Relaxed structures from a DFT study of an adatom of Nb on free-standing monolayer 2H-WSe2

They can include metastable forms and reference structures, such as a clean host or a free molecule. Learned potentials proposed many of the starting structures, and made any amorphous part.

A slab (NbSe72W36, charge -1, net moment 2 μB), relaxed in r2SCAN+rVV10:
109
Lattice="19.7951 0 0 -9.8975 17.143 0 0 0 19" pbc="T T F"
Se 0.001 2.123 7.421
Se 6.598 1.929 7.59
Se 9.898 1.933 7.572
Se 13.199 1.929 7.591
Se -1.673 4.764 7.639
Se 1.675 4.764 7.639
Se 4.956 4.773 7.634
Se 8.254 4.807 7.62
Se 11.543 4.807 7.62
Se 14.84 4.773 7.634
Se -3.311 7.618 7.64
Se 0.001 7.601 7.626
Se 3.312 7.618 7.64
Se -1.656 10.449 7.622
Se 1.657 10.449 7.622
Se -3.305 13.306 7.626
Se 0.001 13.297 7.584
Se 3.307 13.307 7.627
Se -1.636 16.17 7.553
Se 1.637 16.17 7.553
Se 3.316 1.841 7.667
Se 16.48 1.841 7.667
Se 6.622 7.659 7.67
Se 9.898 7.682 7.688
Se 13.175 7.659 7.67
Se -4.971 10.477 7.679
Se 4.972 10.477 7.68
Se -6.605 13.331 7.734
Se 6.606 13.331 7.734
Se -8.153 16.116 7.734
Se 8.154 16.116 7.734
Se -4.937 16.17 7.678
Se 4.938 16.17 7.678
Se 8.292 10.552 7.759
Se 11.504 10.552 7.759
Se 9.898 13.478 7.963
W 0 0.177 9.003
W 6.676 0.012 9.241
W 9.898 0 9.216
W 13.12 0.012 9.242
W -1.627 14.274 9.248
W 1.629 14.274 9.248
W 1.642 2.824 9.266
W 18.154 2.824 9.266
W 4.964 2.862 9.29
W 8.255 2.875 9.253
W 11.541 2.875 9.253
W 14.832 2.862 9.29
W 0.001 5.703 9.29
W 3.313 5.719 9.305
W 6.606 5.727 9.303
W 9.898 5.737 9.304
W 13.19 5.727 9.303
W 16.483 5.719 9.305
W -4.939 8.562 9.327
W -1.645 8.553 9.297
W 1.647 8.553 9.297
W 4.941 8.562 9.327
W -3.275 11.412 9.306
W 0.001 11.407 9.272
W 3.276 11.412 9.306
W 8.248 8.602 9.37
W 11.548 8.602 9.37
W -6.573 11.426 9.393
W 6.574 11.426 9.393
W -4.891 14.249 9.351
W 4.892 14.249 9.351
W -6.529 17.102 9.413
W 6.531 17.102 9.413
W 9.898 11.481 9.479
W -8.041 14.302 9.567
W 8.043 14.302 9.567
Se 0.001 1.808 10.934
Se 6.634 1.909 10.925
Se 9.898 1.9 10.898
Se 13.163 1.909 10.925
Se -1.65 4.73 10.941
Se 1.652 4.73 10.941
Se 0.001 13.323 10.921
Se -1.596 16.188 10.904
Se 1.598 16.188 10.904
Se 3.319 1.929 10.973
Se 16.478 1.929 10.973
Se 4.961 4.758 10.963
Se 8.255 4.754 10.95
Se 11.541 4.754 10.95
Se 14.835 4.758 10.963
Se -3.282 7.604 10.979
Se 0.001 7.595 10.962
Se 3.283 7.604 10.979
Se 6.588 7.609 10.996
Se 9.898 7.613 11.009
Se 13.209 7.609 10.996
Se -4.891 10.444 11.003
Se 4.892 10.444 11.004
Se -1.625 10.456 10.958
Se 1.626 10.456 10.958
Se -3.21 13.314 10.969
Se 3.212 13.314 10.969
Se -4.74 16.198 10.96
Se 4.741 16.199 10.96
Se 8.225 10.477 11.081
Se 11.572 10.477 11.081
Se -6.415 13.24 11.126
Se 6.417 13.24 11.126
Nb 9.898 16.232 11.11
Se 9.898 13.443 11.186
Se -7.526 15.994 11.579
Se 7.528 15.994 11.579

A slab (NbSe72W36, charge -1, net moment 6 μB), relaxed in r2SCAN+rVV10:
109
Lattice="19.7951 0 0 -9.8975 17.143 0 0 0 19" pbc="T T F"
Se 3.295 1.901 7.032
Se 6.594 1.904 7.004
Se 9.9 1.904 6.995
Se 13.206 1.903 7.005
Se 16.504 1.901 7.032
Se -1.647 4.747 7.021
Se 1.648 4.748 7.021
Se 4.946 4.756 7.005
Se 8.247 4.761 6.994
Se 11.55 4.761 6.993
Se 14.851 4.756 7.004
Se -3.298 7.616 6.998
Se -0.001 7.609 7.005
Se 3.297 7.615 6.999
Se 6.597 7.619 6.995
Se 9.897 7.622 6.994
Se 13.197 7.62 6.995
Se -4.952 10.48 6.998
Se -1.651 10.476 6.996
Se 1.65 10.475 6.996
Se 4.95 10.479 6.999
Se 8.25 10.483 7.005
Se 11.543 10.484 7.004
Se -6.609 13.344 7.021
Se -3.307 13.339 7.005
Se 0.001 13.334 6.996
Se 3.308 13.338 7.006
Se 6.609 13.343 7.021
Se 9.897 13.341 7.032
Se -4.961 16.196 7.022
Se -1.651 16.191 6.999
Se 1.655 16.191 6.998
Se 4.964 16.195 7.022
Se 0.002 1.869 7.1
Se -8.278 16.208 7.1
Se 8.281 16.209 7.1
W 3.318 0.009 8.71
W 6.606 0.001 8.671
W 9.899 -0.002 8.66
W 13.192 -0.001 8.671
W 16.48 0.008 8.709
W 1.667 2.868 8.709
W 4.957 2.86 8.678
W 8.251 2.858 8.661
W 11.548 2.858 8.66
W 14.842 2.861 8.678
W 18.131 2.867 8.71
W -3.302 5.72 8.671
W 0.001 5.713 8.683
W 3.303 5.718 8.671
W 6.6 5.715 8.661
W 9.899 5.715 8.656
W 13.197 5.715 8.66
W -4.948 8.573 8.66
W -1.651 8.573 8.663
W 1.65 8.573 8.663
W 4.947 8.571 8.66
W 8.247 8.57 8.661
W 11.547 8.571 8.661
W -6.597 11.424 8.671
W -3.299 11.428 8.663
W 0 11.428 8.66
W 3.297 11.427 8.663
W 6.595 11.424 8.671
W 9.896 11.421 8.678
W -4.949 14.286 8.683
W -1.647 14.285 8.663
W 1.648 14.286 8.663
W 4.95 14.286 8.683
W 8.247 14.266 8.71
W 11.549 14.266 8.709
W 0.002 0 8.8
Se 6.612 1.909 10.335
Se 9.9 1.905 10.324
Se 13.188 1.908 10.335
Se 4.958 4.77 10.335
Se 8.252 4.764 10.323
Se 11.546 4.764 10.322
Se 14.838 4.77 10.335
Se -3.302 7.627 10.329
Se -0.001 7.628 10.332
Se 3.301 7.626 10.329
Se 6.598 7.619 10.324
Se 9.898 7.616 10.322
Se 13.196 7.619 10.324
Se -4.944 10.471 10.329
Se -1.649 10.477 10.326
Se 1.647 10.477 10.326
Se 4.942 10.47 10.329
Se 8.244 10.465 10.335
Se 11.549 10.466 10.335
Se -3.291 13.329 10.332
Se 0.001 13.331 10.326
Se 3.292 13.329 10.333
Se -1.64 16.188 10.33
Se 1.644 16.188 10.33
Se 3.32 1.916 10.373
Se 16.478 1.915 10.373
Se -1.661 4.79 10.355
Se 1.661 4.79 10.356
Se -6.579 13.31 10.356
Se 6.579 13.309 10.356
Se 9.898 13.311 10.373
Se -4.916 16.187 10.356
Se 4.92 16.186 10.356
Se 0.002 2.029 10.469
Se -8.141 16.13 10.467
Se 8.143 16.13 10.468
Nb 0.002 0.001 12.007

A slab (NbSe72W36, charge -1, net moment 4 μB), relaxed in r2SCAN+rVV10:
109
Lattice="19.7951 0 0 -9.8975 17.143 0 0 0 19" pbc="T T F"
Se 6.594 1.909 7.044
Se 9.898 1.907 7.026
Se 13.202 1.909 7.044
Se 4.949 4.759 7.044
Se 8.248 4.764 7.03
Se 11.548 4.764 7.03
Se 14.847 4.759 7.044
Se -3.297 7.619 7.035
Se 0 7.614 7.034
Se 3.298 7.619 7.035
Se 6.599 7.621 7.026
Se 9.898 7.622 7.03
Se 13.197 7.621 7.026
Se -4.948 10.48 7.034
Se -1.65 10.477 7.031
Se 1.65 10.477 7.031
Se 4.949 10.48 7.035
Se 8.253 10.481 7.044
Se 11.543 10.481 7.044
Se -3.305 13.339 7.034
Se 0.001 13.335 7.031
Se 3.306 13.339 7.034
Se -1.651 16.191 7.034
Se 1.652 16.191 7.034
Se 3.301 1.907 7.051
Se 16.495 1.907 7.051
Se -1.645 4.746 7.063
Se 1.646 4.746 7.063
Se -6.61 13.346 7.061
Se 6.611 13.346 7.062
Se 9.898 13.336 7.052
Se -4.965 16.198 7.062
Se 4.966 16.198 7.062
Se 0 1.862 7.155
Se -8.285 16.213 7.154
Se 8.286 16.214 7.154
W 3.322 0.043 8.743
W 6.607 0.002 8.705
W 9.898 0.008 8.694
W 13.189 0.002 8.704
W 16.474 0.043 8.743
W 1.697 2.856 8.744
W 4.945 2.857 8.716
W 8.258 2.861 8.696
W 11.538 2.861 8.696
W 14.85 2.857 8.716
W 18.099 2.856 8.743
W -3.303 5.723 8.705
W 0 5.727 8.719
W 3.304 5.723 8.705
W 6.605 5.724 8.696
W 9.898 5.716 8.693
W 13.191 5.724 8.696
W -1.643 8.575 8.697
W 1.644 8.575 8.697
W 4.955 8.57 8.694
W 8.245 8.564 8.696
W 11.551 8.564 8.696
W 14.841 8.57 8.694
W -6.593 11.423 8.705
W -3.294 11.435 8.697
W 0.001 11.43 8.694
W 3.295 11.435 8.697
W 6.594 11.423 8.705
W 9.898 11.436 8.716
W 8.27 14.248 8.744
W 11.526 14.248 8.744
W -4.939 14.282 8.718
W -1.651 14.282 8.696
W 1.652 14.282 8.696
W 4.94 14.282 8.718
W 0.001 0.001 8.879
Se 3.329 1.922 10.426
Se 6.614 1.911 10.366
Se 9.898 1.907 10.363
Se 13.182 1.911 10.366
Se 16.467 1.923 10.426
Se -1.663 4.792 10.381
Se 1.664 4.792 10.381
Se 4.96 4.774 10.366
Se 8.252 4.766 10.359
Se 11.544 4.766 10.359
Se 14.835 4.774 10.366
Se -3.3 7.63 10.36
Se 0 7.634 10.372
Se 3.301 7.63 10.361
Se 6.599 7.621 10.364
Se 9.898 7.617 10.359
Se 13.197 7.621 10.364
Se -4.941 10.471 10.36
Se -1.647 10.479 10.359
Se 1.648 10.479 10.359
Se 4.941 10.471 10.36
Se 8.245 10.463 10.366
Se 11.551 10.463 10.366
Se -6.579 13.308 10.382
Se -3.287 13.329 10.371
Se 0 13.333 10.359
Se 3.288 13.329 10.371
Se 6.58 13.308 10.382
Se 9.898 13.304 10.425
Se -4.916 16.19 10.381
Se -1.64 16.189 10.36
Se 1.641 16.189 10.36
Se 4.917 16.19 10.381
Se 0 2.053 10.485
Se -8.122 16.119 10.483
Se 8.124 16.12 10.482
Nb 0.003 0.007 11.974

A slab (NbSe72W36, charge -1, net moment 2 μB), relaxed in HSE06:
109
Lattice="19.7233 0 0 -9.8616 17.0809 0 0 0 19" pbc="T T F"
Se 0 2.122 7.433
Se 6.573 1.924 7.593
Se 9.862 1.927 7.574
Se 13.15 1.924 7.593
Se -1.668 4.75 7.641
Se 1.668 4.75 7.642
Se 4.938 4.758 7.635
Se 8.224 4.792 7.621
Se 11.5 4.792 7.621
Se 14.785 4.758 7.635
Se -3.299 7.591 7.643
Se 0 7.575 7.629
Se 3.3 7.591 7.643
Se -1.65 10.413 7.624
Se 1.651 10.413 7.624
Se 0 13.25 7.586
Se -3.293 13.259 7.629
Se 3.294 13.259 7.629
Se -1.631 16.113 7.555
Se 1.631 16.113 7.555
Se 3.304 1.835 7.671
Se 16.419 1.835 7.671
Se 6.597 7.633 7.672
Se 13.126 7.633 7.672
Se 9.862 7.656 7.689
Se -4.952 10.44 7.681
Se 4.952 10.44 7.682
Se -6.579 13.282 7.738
Se 6.579 13.282 7.739
Se -8.119 16.055 7.741
Se -4.921 16.112 7.681
Se 4.921 16.112 7.681
Se 8.119 16.054 7.741
Se 8.261 10.516 7.761
Se 11.462 10.516 7.761
Se 9.862 13.432 7.967
W 0 0.174 9.008
W 6.65 0.012 9.24
W 9.862 0.002 9.213
W 13.073 0.012 9.24
W -1.622 14.223 9.247
W 1.622 14.223 9.247
W 1.642 2.821 9.267
W 18.082 2.821 9.267
W 4.946 2.854 9.289
W 8.225 2.867 9.25
W 11.498 2.867 9.25
W 14.777 2.854 9.289
W 0 5.684 9.29
W 3.302 5.699 9.304
W 6.583 5.707 9.301
W 9.862 5.717 9.302
W 13.141 5.707 9.301
W 16.422 5.699 9.304
W -4.922 8.532 9.326
W -1.64 8.524 9.296
W 1.64 8.523 9.296
W 4.922 8.532 9.326
W -3.263 11.371 9.305
W 0 11.367 9.271
W 3.263 11.371 9.305
W 8.218 8.571 9.368
W 11.506 8.571 9.368
W -6.547 11.383 9.393
W 6.548 11.383 9.393
W -4.87 14.199 9.351
W 4.87 14.199 9.351
W -6.5 17.046 9.413
W 6.5 17.045 9.413
W 9.862 11.439 9.478
W -8.01 14.244 9.564
W 8.011 14.244 9.564
Se 0 1.808 10.927
Se 6.611 1.904 10.919
Se 9.862 1.894 10.892
Se 13.113 1.904 10.919
Se -1.646 4.718 10.939
Se 1.647 4.718 10.939
Se 8.225 4.738 10.945
Se 11.499 4.738 10.944
Se 0 13.277 10.916
Se -1.591 16.132 10.898
Se 1.591 16.132 10.898
Se 3.308 1.927 10.97
Se 16.416 1.927 10.97
Se 4.945 4.743 10.958
Se 14.779 4.743 10.958
Se -3.271 7.578 10.974
Se 0 7.569 10.958
Se 3.271 7.578 10.974
Se 6.563 7.582 10.991
Se 9.862 7.585 11.004
Se 13.16 7.582 10.99
Se -4.872 10.407 10.999
Se -1.619 10.419 10.954
Se 1.619 10.419 10.954
Se 4.872 10.407 11
Se -3.197 13.267 10.965
Se 3.197 13.267 10.965
Se -4.722 16.141 10.957
Se 4.722 16.141 10.957
Se 8.193 10.438 11.076
Se 11.531 10.438 11.076
Se -6.387 13.191 11.123
Se 6.387 13.191 11.123
Nb 9.862 16.183 11.109
Se 9.862 13.39 11.176
Se -7.498 15.935 11.566
Se 7.498 15.935 11.567

A slab (NbSe72W36, charge -1, net moment 4 μB), relaxed in HSE06:
109
Lattice="19.7233 0 0 -9.8616 17.0809 0 0 0 19" pbc="T T F"
Se 3.288 1.898 7.085
Se 6.568 1.9 7.07
Se 9.862 1.899 7.052
Se 13.155 1.9 7.07
Se 16.436 1.899 7.085
Se -1.639 4.725 7.091
Se 1.64 4.725 7.091
Se 4.929 4.739 7.07
Se 8.217 4.744 7.054
Se 11.506 4.745 7.054
Se 14.794 4.739 7.07
Se -3.285 7.59 7.057
Se 0 7.584 7.06
Se 3.286 7.589 7.057
Se 6.575 7.591 7.052
Se 9.862 7.593 7.054
Se 13.149 7.592 7.052
Se -4.932 10.441 7.057
Se -1.644 10.438 7.053
Se 1.644 10.438 7.053
Se 4.932 10.441 7.057
Se 8.223 10.443 7.07
Se 11.501 10.443 7.07
Se -6.59 13.299 7.091
Se -3.294 13.289 7.06
Se 0 13.286 7.053
Se 3.294 13.289 7.06
Se 6.59 13.299 7.091
Se 9.862 13.285 7.084
Se -4.95 16.139 7.091
Se -1.646 16.132 7.057
Se 1.646 16.132 7.057
Se 4.95 16.139 7.091
Se 0 1.845 7.2
Se -8.264 16.159 7.199
Se 8.264 16.159 7.199
W 6.585 -0.001 8.727
W 9.862 0.003 8.714
W 13.139 -0.001 8.727
W 4.93 2.846 8.742
W 8.226 2.849 8.718
W 11.498 2.849 8.718
W 14.794 2.846 8.742
W -3.291 5.703 8.727
W 0 5.705 8.742
W 3.291 5.703 8.727
W 6.58 5.699 8.718
W 9.862 5.694 8.714
W 13.143 5.7 8.718
W -1.64 8.543 8.716
W 1.641 8.543 8.716
W 4.934 8.539 8.714
W 8.216 8.533 8.718
W 11.507 8.533 8.718
W 14.79 8.539 8.714
W -6.568 11.38 8.727
W -3.283 11.389 8.716
W 0 11.388 8.712
W 3.284 11.389 8.716
W 6.568 11.38 8.727
W 9.862 11.389 8.742
W -4.921 14.229 8.742
W -1.643 14.23 8.716
W 1.643 14.23 8.716
W 4.921 14.229 8.742
W 3.316 0.044 8.775
W 16.406 0.043 8.775
W 1.696 2.85 8.775
W 18.028 2.851 8.775
W 8.241 14.188 8.775
W 11.482 14.188 8.775
W 0 0 8.934
Se 6.592 1.901 10.386
Se 9.862 1.897 10.379
Se 13.132 1.901 10.386
Se 8.222 4.747 10.377
Se 11.502 4.747 10.376
Se -1.659 4.779 10.404
Se 1.659 4.779 10.404
Se 4.942 4.758 10.386
Se 14.782 4.758 10.386
Se -3.289 7.603 10.379
Se 0 7.609 10.388
Se 3.289 7.603 10.379
Se 6.574 7.592 10.379
Se 9.862 7.588 10.376
Se 13.15 7.593 10.379
Se -4.922 10.432 10.379
Se -1.641 10.44 10.375
Se 1.641 10.44 10.375
Se 4.922 10.431 10.379
Se 8.212 10.423 10.386
Se 11.511 10.423 10.386
Se -6.552 13.255 10.404
Se -3.272 13.277 10.387
Se 0 13.282 10.375
Se 3.273 13.277 10.387
Se 6.553 13.255 10.404
Se -4.893 16.128 10.404
Se -1.633 16.128 10.379
Se 1.633 16.128 10.379
Se 4.893 16.128 10.404
Se 3.32 1.917 10.452
Se 16.403 1.917 10.451
Se 0 2.066 10.523
Se 9.862 13.248 10.451
Se -8.072 16.048 10.523
Se 8.073 16.049 10.522
Nb 0.002 0.001 11.948

A slab (NbSe72W36, charge -1, net moment 6 μB), relaxed in HSE06:
109
Lattice="19.7233 0 0 -9.8616 17.0809 0 0 0 19" pbc="T T F"
Se 3.282 1.895 7.029
Se 6.569 1.897 7.006
Se 9.862 1.897 6.998
Se 13.156 1.897 7.007
Se 16.442 1.895 7.029
Se -1.641 4.73 7.021
Se 1.642 4.731 7.021
Se 4.928 4.739 7.007
Se 8.217 4.744 6.997
Se 11.507 4.744 6.997
Se 14.796 4.739 7.007
Se -3.285 7.589 7.001
Se 0 7.582 7.007
Se 3.286 7.589 7.001
Se 6.574 7.592 6.998
Se 9.862 7.593 6.997
Se 13.15 7.592 6.998
Se -4.932 10.441 7.001
Se -1.644 10.438 6.999
Se 1.645 10.438 6.999
Se 4.933 10.441 7.001
Se 8.221 10.443 7.006
Se 11.503 10.443 7.006
Se -6.585 13.294 7.021
Se -3.295 13.29 7.006
Se 0.001 13.286 6.999
Se 3.296 13.29 7.007
Se 6.586 13.294 7.021
Se 9.862 13.291 7.029
Se -4.944 16.137 7.021
Se -1.646 16.132 7.001
Se 1.647 16.132 7.001
Se 4.945 16.137 7.021
Se 0.001 1.864 7.091
Se -8.247 16.149 7.09
Se 8.249 16.149 7.091
W 3.303 0.01 8.703
W 6.581 -0.001 8.668
W 9.862 -0.001 8.659
W 13.144 -0.001 8.668
W 16.421 0.01 8.703
W 4.936 2.849 8.676
W 8.22 2.847 8.66
W 11.504 2.847 8.66
W 14.789 2.849 8.676
W 1.661 2.856 8.703
W 18.063 2.855 8.703
W -3.289 5.699 8.668
W 0.001 5.693 8.679
W 3.29 5.699 8.668
W 6.576 5.695 8.66
W 9.862 5.693 8.657
W 13.148 5.695 8.66
W -4.93 8.541 8.659
W -1.643 8.542 8.662
W 1.644 8.542 8.662
W 4.931 8.541 8.659
W 8.218 8.538 8.66
W 11.506 8.538 8.66
W -6.571 11.382 8.668
W -3.286 11.386 8.662
W 0.001 11.387 8.659
W 3.287 11.386 8.662
W 6.572 11.382 8.668
W 9.862 11.381 8.676
W -4.931 14.234 8.679
W -1.642 14.233 8.662
W 1.643 14.234 8.662
W 4.932 14.235 8.679
W 8.22 14.215 8.702
W 11.504 14.215 8.702
W 0.001 0 8.779
Se 6.585 1.9 10.329
Se 9.862 1.897 10.321
Se 13.139 1.9 10.329
Se 8.221 4.746 10.319
Se 11.504 4.746 10.319
Se -1.654 4.769 10.347
Se 1.655 4.769 10.347
Se 4.938 4.752 10.329
Se 14.786 4.752 10.329
Se -3.288 7.598 10.325
Se 0 7.599 10.327
Se 3.289 7.598 10.325
Se 6.575 7.591 10.321
Se 9.862 7.589 10.319
Se 13.15 7.591 10.321
Se -4.925 10.434 10.325
Se -1.642 10.439 10.322
Se 1.643 10.439 10.322
Se 4.926 10.434 10.325
Se 8.216 10.428 10.329
Se 11.509 10.428 10.329
Se -6.558 13.264 10.347
Se -3.281 13.281 10.327
Se 0.001 13.283 10.322
Se 3.282 13.281 10.327
Se 6.559 13.264 10.347
Se -4.904 16.129 10.347
Se -1.637 16.13 10.325
Se 1.637 16.13 10.325
Se 4.905 16.129 10.347
Se 3.306 1.908 10.365
Se 16.418 1.908 10.365
Se 9.862 13.263 10.365
Se 0.001 2.02 10.463
Se -8.113 16.071 10.462
Se 8.114 16.071 10.462
Nb 0.001 0 12.003

A slab (NbSe72W36, charge -2, net moment 1 μB), relaxed in r2SCAN+rVV10:
109
Lattice="19.7951 0 0 -9.8975 17.143 0 0 0 19" pbc="T T F"
Se -0.011 2.195 7.378
Se 6.599 1.922 7.644
Se 9.899 1.929 7.633
Se 13.2 1.921 7.649
Se 0.001 13.299 7.641
Se -1.636 16.168 7.615
Se 1.641 16.168 7.616
Se 3.317 1.831 7.706
Se 16.478 1.827 7.712
Se -1.683 4.792 7.666
Se 1.681 4.795 7.658
Se 4.96 4.775 7.677
Se 8.255 4.805 7.678
Se 11.541 4.805 7.679
Se 14.837 4.773 7.682
Se -3.315 7.627 7.687
Se -0.001 7.619 7.664
Se 3.316 7.63 7.685
Se 6.624 7.664 7.729
Se 13.171 7.661 7.73
Se -4.972 10.478 7.744
Se -1.657 10.456 7.675
Se 1.658 10.458 7.675
Se 4.974 10.481 7.747
Se -3.304 13.306 7.689
Se 3.307 13.306 7.694
Se -4.935 16.16 7.741
Se 4.945 16.156 7.746
Se 9.897 7.687 7.755
Se 8.289 10.563 7.84
Se 11.502 10.56 7.836
Se -6.594 13.317 7.793
Se 6.597 13.322 7.799
Se -8.139 16.09 7.788
Se 8.175 16.097 7.833
Se 9.895 13.504 8.082
W 0.046 0.279 8.964
W 6.674 0.009 9.302
W 13.126 0.005 9.305
W -1.624 2.847 9.277
W 1.616 2.851 9.267
W 4.961 2.863 9.33
W 8.252 2.872 9.309
W 11.544 2.872 9.311
W 14.838 2.862 9.336
W 0.001 5.716 9.316
W 3.313 5.728 9.342
W 16.481 5.727 9.347
W -1.645 8.556 9.343
W 1.645 8.557 9.342
W 0 11.408 9.328
W -1.623 14.271 9.309
W 1.624 14.271 9.311
W 0.002 17.141 9.277
W 6.603 5.726 9.355
W 9.898 5.736 9.363
W 13.192 5.725 9.358
W -4.936 8.559 9.384
W 4.936 8.56 9.384
W 8.245 8.601 9.437
W 11.549 8.6 9.436
W -3.271 11.409 9.366
W 3.271 11.409 9.369
W -4.887 14.234 9.42
W 4.889 14.231 9.428
W -6.562 11.424 9.467
W 6.559 11.428 9.474
W -6.538 17.087 9.464
W 6.536 17.096 9.471
W 9.899 11.485 9.561
W -7.985 14.277 9.668
W 7.98 14.26 9.687
Se 0.003 1.803 10.941
Nb 9.895 16.121 10.943
Se 3.289 1.94 10.994
Se 6.62 1.911 10.976
Se 9.897 1.9 10.956
Se 13.174 1.91 10.978
Se 16.504 1.939 11.006
Se -1.641 4.733 10.969
Se 1.645 4.732 10.966
Se 4.951 4.755 11.005
Se 8.25 4.752 11.004
Se 11.544 4.752 11.006
Se 14.843 4.756 11.01
Se -3.275 7.601 11.029
Se 0 7.592 11.002
Se 3.275 7.599 11.027
Se 1.62 10.45 11.014
Se -1.621 10.451 11.013
Se -3.199 13.309 11.032
Se -0.001 13.319 10.982
Se 3.196 13.308 11.036
Se -4.75 16.196 11.02
Se -1.598 16.187 10.964
Se 1.6 16.188 10.965
Se 4.751 16.195 11.026
Se 6.581 7.602 11.054
Se 9.898 7.609 11.072
Se 13.214 7.603 11.054
Se -4.88 10.432 11.066
Se 4.878 10.43 11.069
Se 8.218 10.471 11.155
Se 11.578 10.471 11.153
Se -6.377 13.216 11.222
Se 6.369 13.21 11.241
Se 9.904 13.43 11.262
Se -7.553 15.991 11.619
Se 7.554 15.993 11.622

A slab (NbSe72W36, net moment 1 μB), relaxed in r2SCAN+rVV10:
109
Lattice="19.7951 0 0 -9.8975 17.143 0 0 0 19" pbc="T T F"
Se -8.273 16.176 6.643
Se 0.004 1.962 6.696
Se -6.546 13.307 6.694
Se 9.878 13.321 6.733
Se 8.229 16.18 6.734
Se 3.288 1.853 6.767
Se 6.585 1.897 6.775
Se 9.887 1.901 6.784
Se 13.189 1.904 6.781
Se 16.488 1.905 6.761
Se 4.943 4.747 6.775
Se -1.653 4.774 6.765
Se 1.658 4.772 6.76
Se 8.24 4.754 6.784
Se 11.539 4.757 6.781
Se 14.842 4.763 6.776
Se -3.297 7.62 6.773
Se 0.006 7.626 6.771
Se 3.306 7.623 6.778
Se 6.598 7.612 6.784
Se 9.893 7.612 6.781
Se 13.196 7.614 6.775
Se -4.94 10.467 6.764
Se -1.64 10.477 6.77
Se 1.659 10.481 6.779
Se 4.958 10.479 6.784
Se 8.26 10.473 6.782
Se 11.543 10.468 6.76
Se -3.286 13.335 6.759
Se 0.007 13.337 6.777
Se 3.306 13.341 6.784
Se 6.6 13.334 6.775
Se -4.998 16.206 6.766
Se -1.665 16.193 6.775
Se 1.644 16.194 6.784
Se 4.952 16.203 6.783
W 0.026 0.03 8.317
W -8.208 14.292 8.315
W 13.194 0.003 8.448
W 16.516 0.017 8.429
W 1.642 2.848 8.405
W 4.927 2.833 8.432
W 8.233 2.848 8.446
W -1.643 2.852 8.411
W 11.54 2.854 8.448
W 14.846 2.857 8.439
W -3.298 5.715 8.438
W 0.004 5.717 8.429
W 3.3 5.711 8.437
W 6.588 5.703 8.447
W 9.892 5.709 8.448
W 13.193 5.712 8.442
W -4.947 8.571 8.437
W -1.646 8.573 8.437
W 1.654 8.574 8.441
W 4.954 8.571 8.447
W 8.249 8.568 8.448
W 11.547 8.571 8.439
W -6.6 11.436 8.41
W -3.295 11.431 8.428
W 0.004 11.431 8.441
W 3.307 11.433 8.447
W 6.612 11.436 8.446
W 9.923 11.437 8.429
W -4.961 14.283 8.404
W -1.652 14.288 8.436
W 1.652 14.29 8.447
W 4.962 14.294 8.447
W 8.258 14.291 8.42
W -6.733 17.064 8.42
W -3.331 17.136 8.431
W -0.014 17.14 8.446
Se 3.246 1.831 10.075
Se 0.029 1.877 10.063
Se 6.569 1.887 10.104
Se 9.884 1.9 10.111
Se 13.196 1.907 10.11
Se 16.51 1.918 10.095
Se -1.64 4.75 10.09
Se 1.65 4.745 10.087
Se 4.931 4.735 10.104
Se 8.237 4.752 10.111
Se 11.543 4.76 10.111
Se 14.848 4.763 10.104
Se -3.296 7.621 10.102
Se 0.003 7.616 10.101
Se 3.3 7.614 10.106
Se 6.597 7.611 10.112
Se 9.9 7.617 10.11
Se 13.199 7.62 10.104
Se -4.954 10.491 10.089
Se -1.651 10.48 10.101
Se 1.653 10.478 10.107
Se 4.959 10.48 10.11
Se 8.269 10.483 10.103
Se 11.566 10.482 10.094
Se -3.314 13.342 10.086
Se -0.004 13.336 10.106
Se 3.307 13.34 10.11
Se 6.615 13.343 10.105
Se -6.608 13.372 10.062
Se 9.918 13.373 10.121
Se -5.038 16.18 10.075
Se -1.681 16.188 10.103
Se 1.642 16.193 10.112
Se 4.966 16.205 10.102
Se 8.293 16.187 10.121
Nb -8.875 15.824 10.429
Se -7.75 16.469 12.357
